With PBEsol on r²SCAN+rVV10 geometries, we obtain for an antipolar Pbca Hf$_{0.5}$Zr$_{0.5}$O$_2$ (211) slab in vacuum (5 cation layers) (bare slab biaxially strained by +1.5%, Hf and Zr on alternating cation planes, indices based on a 10.0 × 5.2 × 5.1 Å unit cell) (remark: not checked against measurements; it may have no barrier to the lower form; only metastable) a surface energy per unit area (mean of both faces, relative to the equally strained crystal) of 1.3 J/m², an energy relative to the unstrained bulk monoclinic (P21/c) phase of 440.5 meV per cation and a vacuum-level difference ΔE$_{vac}$ between the two sides (absolute value) of 0.04 eV.